Crystal; System; Theory; e²Qq/h (¹⁴N) [MHz]; Atomic spin population (Voronoi partitioning) [electrons]
aluminum nitride (AlN); pair made of a substitutional Li impurity at the Al site and a vacant N site, charge +2, spin 1/2, about Cs symmetry, nucleus: N with 3 Al at 1.82 to 1.85 Å and 1 Li at 1.86 Å, 3.31 Å from the atom with the most spin, mean of 2 alike; r2SCAN on HSE06 geometries; -0.58; 0.073
gallium nitride (GaN); pair made of a substitutional S impurity at the N site and a vacant Ga site, charge -1, spin 1/2, about C1 symmetry, nucleus: N with 4 Ga at 1.95 to 1.96 Å, 2.97 Å from the atom with the most spin; r2SCAN on HSE06 geometries; -0.08; 0.040